Simulation summary

Q: What does r2SCAN give for NiCu2Al4 in I4/mmm?
A: The optical absorption per unit volume of a small spherical particle in water between 400 and 700 nm is 12 μm²/μm³ and the optical absorption per unit volume of a small spherical particle in water between 700 and 1350 nm is 6.3 μm²/μm³.

Task: estimate the r2SCAN+U result for Cu2Mn3Cr(PO4)6 in P1.
Answer: formation energy from the elements -2.12 eV per atom

Task: estimate the r2SCAN result for Sc6Zn5Sn in Cmmm.
Answer: zz component of the Sn electric-field-gradient tensor in its principal axis system -1.77 ×10²¹ V/m² and tin electric field gradient (EFG) asymmetry parameter 0.09

Q: What does r2SCAN give for Mg5In2Si2 in Cmce?
A: The mean atoms-in-molecules (AIM) charge on Mg is 1.51 e, the mean atoms-in-molecules (AIM) charge on In is -1.43 e and the mean atoms-in-molecules (AIM) charge on Si is -2.35 e.

Task: estimate the r2SCAN result for HfMn2Ga5 in I4/mmm.
Answer: shear modulus 68.9 GPa, tensile modulus 168 GPa, Poisson's ratio σ 0.22, mass density 8.66 g cm⁻³, K 99.2 GPa and universal elastic anisotropy (AU) 0.04

Task: estimate the r2SCAN result for HfTaGe in Pnma.
Answer: N(EF) including spin-orbit coupling 0.45 per eV per atom

Q: What does GW (G0W0@r2SCAN) give for rhombohedral Bi2Te3 in R-3m?
A: The calculated band gap Eg is 0.88 eV.
Experiment gives Bi2Te3 (R-3m) a band gap of 0.13 eV (298 K).

Task: estimate the r2SCAN result for Ti3Ru4Zn in P4/mmm.
Answer: Ti 3d orbital occupancy per atom 2.8, DOS-weighted average of E − EF over occupied Ti 3d states -2.30 eV, Ru 4d orbital occupancy per atom 7.5, DOS-weighted average of E − EF over occupied Ru 4d states -2.34 eV, Zn 3d orbital occupancy per atom 9.9 and DOS-weighted average of E − EF over occupied Zn 3d states -6.83 eV

Task: estimate the r2SCAN result for LaPtIn in Pnma.
Answer: dNN(Pt–In) 2.83 Å and dNN(La–Pt) 2.98 Å

Task: estimate the r2SCAN result for SrYAgSeS2 in Cmcm.
Answer: mean atomic volume 24.4 Å³/atom

Task: estimate the r2SCAN result for FePdPt2 in R3m.
Answer: net spin moment 1.04 μB per atom

Task: estimate the r2SCAN result for La2Mg2In3 in Cmcm.
Answer: nearest-neighbour spacing d(In–In) 2.78 Å, dNN(Mg–In) 2.87 Å and dNN(La–In) 3.40 Å

Task: estimate the r2SCAN result for Au5Al4 in Immm.
Answer: (ρλ)_max (worst transport axis) 22.9 ×10⁻¹⁶ Ω m²

Task: estimate the r2SCAN result for TaRuBe in P-62m.
Answer: wavelength of the dip in reflectivity 420 nm and reflectivity at the dip wavelength 53 %

Task: estimate the r2SCAN result for GaSnTaO6 in P-31c.
Answer: dNN(Ga–O) 1.98 Å, dNN(Ta–O) 1.98 Å and dNN(Sn–O) 2.09 Å

Q: What does r2SCAN give for Au3In2Sn2 in C2/m?
A: The optical absorption per unit volume of a small spherical particle in water between 400 and 700 nm is 11 μm²/μm³ and the optical absorption per unit volume of a small spherical particle in water between 700 and 1350 nm is 2.5 μm²/μm³.

Q: What does HSE06 give for NaLiLa2S4 in Imma?
A: The calculated band gap Eg is 3.16 eV.

Q: What does r2SCAN give for Ti5WAl4 in P4/mmm?
A: The mean atomic volume is 16.1 Å³/atom.

Q: What does r2SCAN+rVV10 give for PuSb in Fm-3m?
A: The real part of the relative permittivity at 633 nm is 5.8 and the imaginary dielectric function ε2(633 nm) is 12.

Task: estimate the r2SCAN result for NiIr2Pt in I-4m2.
Answer: formation energy from the elements 0.00 eV per atom

Q: What does HSE06 give for BiCuS3 in Pnma?
A: The calculated band gap Eg is 0.80 eV.

Task: estimate the r2SCAN+rVV10 shifted to the HSE06 gap result for C12H16N6NiO2S2 in P-1.
Answer: direct-transition absorption onset at α = 1 × 10⁴ cm⁻¹ 3.33 eV, calculated optical absorption onset relative to Eg 0.10 eV, direct-transition absorption onset at α = 10 × 10⁴ cm⁻¹ 4.87 eV, 589 nm absorption coefficient due to k-conserving transitions 0.00 per μm and limiting efficiency of a 0.5-micrometre-thick solar cell based on the direct absorption spectrum 1.9 %

Q: What does r2SCAN+rVV10 give for Tl2YScS4 in P2/m?
A: The occupied S 3p band centre relative to the VBM is -2.79 eV.

Q: What does r2SCAN give for Sc2CoNiAl in Imm2?
A: The shear modulus is 48.0 GPa, the tensile modulus is 127 GPa, the Poisson's ratio σ is 0.32, the mass density is 4.93 g cm⁻³, the K is 120 GPa and the universal elastic anisotropy (AU) is 0.82.

Q: What does r2SCAN+U give for CrGeVO6 in P4_2nm?
A: The E(VB) − E(VB−1) in the spin channel of the valence-band maximum is 0.00 eV.

Task: estimate the r2SCAN result for CaLaPd2Al4 in Amm2.
Answer: real part of the relative permittivity at 633 nm -0.38 and imaginary dielectric function ε2(633 nm) 17

Q: What does r2SCAN give for ScZr3Ni2 in Pmc2_1?
A: The DOS(EF) is 0.76 per eV per atom.

Task: estimate the r2SCAN result for β-BaZr(PO4)2.
Answer: calculated hydrostatic deformation potential of the lowest direct gap (dE/d ln V) 0.20 eV and K 64.6 GPa

Task: estimate the r2SCAN result for Sr2P2TeO9 in P-1.
Answer: electron density-of-states effective mass 2.5 m_e, effective DOS Nc (T = 300 K) 1e+20 cm⁻³, energy separation between the two lowest conduction bands 1.14 eV, effective mass of holes 5.3 m_e, hole DOS mass mdh 5.6 m_e and effective density of states for holes at T = 300 K 3.3e+20 cm⁻³

Task: estimate the r2SCAN result for Ti3Se4 in C2/m.
Answer: relative change in magnetic moment per unit volumetric strain, (dM/M)/(dV/V) 1.87 and K 68.3 GPa

Task: estimate the r2SCAN result for Na3H2Cl in P-3m1.
Answer: mean Bader atomic volume of sodium 9.9 Å³, mean Bader atomic volume of hydrogen 20.3 Å³ and mean Bader atomic volume of chlorine 31.6 Å³

Task: estimate the r2SCAN result for LaTa2Ru3 in P4/mmm.
Answer: dNN(Ta–Ru) 2.61 Å and nearest-neighbour spacing d(La–La) 3.16 Å